Computed values

Formula	Symmetry	Theory	Result
La4N2S3	Pnnm	r²SCAN	single-crystal elastic constant C44 48.6 GPa; single-crystal elastic constant C55 45.3 GPa; single-crystal elastic constant C66 29.8 GPa
GaLa5Mg4	P4/mmm	r²SCAN	single-crystal elastic constant C11 49.0 GPa; single-crystal elastic constant C12 33.3 GPa; single-crystal elastic constant C13 29.9 GPa; single-crystal elastic constant C33 46.6 GPa; single-crystal elastic constant C44 35.3 GPa; single-crystal elastic constant C66 35.5 GPa
CsPt2Se3	R-3m	r2SCAN+rVV10	single-crystal elastic constant C11 82.0 GPa; single-crystal elastic constant C12 29.3 GPa; single-crystal elastic constant C13 18.0 GPa; single-crystal elastic constant C33 33.3 GPa; single-crystal elastic constant C44 10.3 GPa; single-crystal elastic constant C14 -2.5 GPa
Ba4P3	Pbam	r2SCAN+rVV10	single-crystal elastic constant C44 17.9 GPa; single-crystal elastic constant C55 18.6 GPa; single-crystal elastic constant C66 19.3 GPa
MnSn2Te4	C2/m	r2SCAN+rVV10	single-crystal elastic constant C46 6.6 GPa
HfRuTa2	Immm	r²SCAN	single-crystal elastic constant C11 360 GPa; single-crystal elastic constant C12 156 GPa; single-crystal elastic constant C13 111 GPa; single-crystal elastic constant C22 363 GPa; single-crystal elastic constant C23 130 GPa; single-crystal elastic constant C33 329 GPa
MgSe2Zn	P3m1	r2SCAN+rVV10	single-crystal elastic constant C11 87.7 GPa; single-crystal elastic constant C12 45.6 GPa; single-crystal elastic constant C13 37.7 GPa; single-crystal elastic constant C33 103 GPa; single-crystal elastic constant C44 17.0 GPa; single-crystal elastic constant C14 -0.6 GPa
NbSiTa	Fmmm	r²SCAN	single-crystal elastic constant C11 331 GPa; single-crystal elastic constant C12 151 GPa; single-crystal elastic constant C13 156 GPa; single-crystal elastic constant C22 384 GPa; single-crystal elastic constant C23 114 GPa; single-crystal elastic constant C33 381 GPa